- Ti3FeTe6 (R-3): GGA-PBEsol C33 126.3 GPa, C44 75.55 GPa, Poisson's ratio (Hill) 0.209, longitudinal wave speed cL in a polycrystal 4.357 km s⁻¹, transverse acoustic velocity vT in polycrystalline form 2.642 km s⁻¹, Debye temperature (elastic) 309.9 K
- Na2InBiI6 (R3), -1% biaxial strain in the (0001) plane: B3PW91 theoretical Eg 2.61 eV